First-principles data

SevenNet-0 (machine-learned potential) gives tetragonal CaCoAgSi2 (I-4m2, No. 119) (on the lattice of CaCoCuSi2) a single-crystal elastic constant C44 of 41.68 GPa, an isotropic Poisson ratio (VRH) of 0.393, a polycrystalline P-wave velocity of 6.376 km/s, a S-wave velocity of the polycrystalline material of 2.681 km/s and an elastic Debye temperature θD of 360.9 K. PET-MAD-S 1.6+D3(BJ) (machine-learned potential) gives Na2PdBr6 (R-3) (on the lattice of Na2PdCl6) a single-crystal elastic constant C44 of 24.96 GPa and an isotropic Poisson ratio (VRH) of 0.358. GGA-PBEsol predicts that YbSb2O4I (P4/mmm) has a single-crystal elastic constant C44 of 29.10 GPa, an isotropic Poisson ratio (VRH) of 0.255, a polycrystalline P-wave velocity of 4.189 km/s, a S-wave velocity of the polycrystalline material of 2.402 km/s and an elastic Debye temperature θD of 314.7 K. SevenNet-l3i5 (machine-learned potential) predicts that tetragonal LiAg6Al (P4/mmm, No. 123) has a single-crystal elastic constant C44 of 27.36 GPa, an isotropic Poisson ratio (VRH) of 0.379, a polycrystalline P-wave velocity of 3.681 km/s, a S-wave velocity of the polycrystalline material of 1.627 km/s and an elastic Debye temperature θD of 211.8 K. CHGNet 0.3.0 (machine-learned potential) predicts that trigonal BaSnV2O8 (P-3m1, No. 164) has a single-crystal elastic constant C44 of 10.41 GPa, an isotropic Poisson ratio (VRH) of 0.372, a polycrystalline P-wave velocity of 4.114 km/s, a S-wave velocity of the polycrystalline material of 1.855 km/s and an elastic Debye temperature θD of 240.8 K. SevenNet-l3i5 (machine-learned potential) gives tetragonal BaCa2NP (P4/mmm, No. 123) a single-crystal elastic constant C44 of 23.32 GPa, an isotropic Poisson ratio (VRH) of 0.222, a polycrystalline P-wave velocity of 5.248 km/s, a S-wave velocity of the polycrystalline material of 3.137 km/s and an elastic Debye temperature θD of 352.6 K. PET-OMat-S (machine-learned potential) gives rhombohedral LaTlSeTe (R3m, No. 160) a single-crystal elastic constant C44 of 18.01 GPa, an isotropic Poisson ratio (VRH) of 0.266, a polycrystalline P-wave velocity of 2.785 km/s, a S-wave velocity of the polycrystalline material of 1.574 km/s and an elastic Debye temperature θD of 158.4 K. PET-OMat-S (machine-learned potential) gives tetragonal Zr4RhGa (P4/mcc, No. 124) a single-crystal elastic constant C44 of 35.65 GPa, an isotropic Poisson ratio (VRH) of 0.381, a polycrystalline P-wave velocity of 4.423 km/s, a S-wave velocity of the polycrystalline material of 1.939 km/s and an elastic Debye temperature θD of 239.0 K. SevenNet-l3i5 (machine-learned potential) gives Ca2Pt (Fm-3m) a single-crystal elastic constant C44 of 25.10 GPa, an isotropic Poisson ratio (VRH) of 0.347, a polycrystalline P-wave velocity of 3.436 km/s, a S-wave velocity of the polycrystalline material of 1.664 km/s and an elastic Debye temperature θD of 180.9 K. MACE-MPA-0 (machine-learned potential) predicts that tetragonal FeCo3Ni12 (P4/mmm, No. 123) has a single-crystal elastic constant C44 of 140.9 GPa, an isotropic Poisson ratio (VRH) of 0.289, a polycrystalline P-wave velocity of 6.389 km/s, a S-wave velocity of the polycrystalline material of 3.478 km/s and an elastic Debye temperature θD of 519.1 K. r2SCAN meta-GGA predicts that tetragonal In2GaPSb2 (I-4m2, No. 119) has a single-crystal elastic constant C44 of 37.99 GPa, an isotropic Poisson ratio (VRH) of 0.268, an empirical-model Hv of 4.472 GPa, a polycrystalline P-wave velocity of 4.189 km/s, a S-wave velocity of the polycrystalline material of 2.357 km/s and an elastic Debye temperature θD of 251.8 K. PET-MAD-S 1.6 (machine-learned potential) predicts that CaPt2AlGa (P4/nmm) has a single-crystal elastic constant C44 of 37.35 GPa, an isotropic Poisson ratio (VRH) of 0.369, a polycrystalline P-wave velocity of 3.833 km/s, a S-wave velocity of the polycrystalline material of 1.745 km/s and an elastic Debye temperature θD of 220.9 K.